DFT results

| formula | space group | system | method | remark | result |
|---|---|---|---|---|---|
| AgMnS₄Zn₂ | I-42m | gallium dopant on a zinc site (Ga(Zn)), 1 in every 8 substituted | PBEsol+DMFT | - | largest lasting moment of a d shell in the paramagnet 4.289 μB; largest instantaneous moment of a d shell 4.368 μB |
| Cu₃Sn | P6₃/mmc | manganese dopant on a copper site (Mn(Cu)), 16.7% Mn doping | PBEsol+DMFT | - | largest lasting moment of a d shell in the paramagnet 3.338 μB; largest instantaneous moment of a d shell 3.505 μB |
| (100)-oriented nickel(II) telluride surface | I4/m | t_film = 4.5 Å | PBEsol+DMFT | - | largest lasting moment of a d shell in the paramagnet 0.316 μB; largest instantaneous moment of a d shell 1.012 μB; mass enhancement of the quasiparticles 1.657 |
| GeNiZr | P6₃mc | - | PBEsol+DMFT | - | largest lasting moment of a d shell in the paramagnet 0.050 μB; largest instantaneous moment of a d shell 1.017 μB; mass enhancement of the quasiparticles 1.126 |
| (100)-oriented CsCuF₃ surface | P4/mbm | t_film = 6.4 Å | PBEsol+DMFT | - | largest lasting moment of a d shell in the paramagnet 0.956 μB; largest instantaneous moment of a d shell 0.983 μB |
| (100)-oriented Al₈Mo₂W surface | C2/m | t_film = 4.5 Å | PBEsol+DMFT | - | largest lasting moment of a d shell in the paramagnet 0.109 μB; largest instantaneous moment of a d shell 1.764 μB; mass enhancement of the quasiparticles 1.054 |
| CuNi₄ | I4/m | - | PBEsol+DMFT | - | largest lasting moment of a d shell in the paramagnet 0.305 μB; largest instantaneous moment of a d shell 1.024 μB; mass enhancement of the quasiparticles 2.227 |
| Zr2CoS4 | Cm | (010) surface, 7.2 Å film | PBEsol+DMFT | - | largest lasting moment of a d shell in the paramagnet 1.711 μB; largest instantaneous moment of a d shell 1.882 μB |
| (100)-oriented FeNi₂Pt surface | I-4m2 | t_film = 3.6 Å | PBEsol+DMFT | - | largest lasting moment of a d shell in the paramagnet 2.901 μB; largest instantaneous moment of a d shell 3.007 μB |
| Mn₂NbZr | Fm-3m | tungsten dopant on a niobium site (W(Nb)), 1 in every 8 substituted | PBEsol+DMFT | - | largest lasting moment of a d shell in the paramagnet 0.366 μB; largest instantaneous moment of a d shell 1.932 μB |
| Fe₃Li₄NbO₁₂ | P2 | - | PBEsol+DMFT | not the ground state | largest lasting moment of a d shell in the paramagnet 2.849 μB; largest instantaneous moment of a d shell 3.109 μB |
| Al₃FeSn₂Y₃ | P-62m | - | PBEsol+DMFT | - | largest lasting moment of a d shell in the paramagnet 0.595 μB; largest instantaneous moment of a d shell 1.847 μB |